Computed values

According to HLE16, scheelite HfGeO4 has a calculated maximum bandgap in the neighbourhood of the Fermi energy of 4.536 eV and a calculated HOMO-LUMO energy gap ΔE_HL of 4.536 eV.

At the HSE06 level, Ta4LaO12 (space group Im-3m) shows a D(E) averaged from about 0.4 eV below to about 0.4 eV above E_F of 0.269 states/eV per atom.

At the r2SCAN level, the (010) facet of FeMnSc2CGe2 (space group Cm) (film 3.7 angstroms in thickness) (remark: doubtful: this method may have relaxed the cell to another structure than the given one) shows a magnetic moment of 1.00 μ_B/atom.

At the LDA level, GaRbSbH (space group P3m1) (remark: doubtful: it includes the strain energy of another functional's geometry) shows an E_f of -0.36 eV/atom.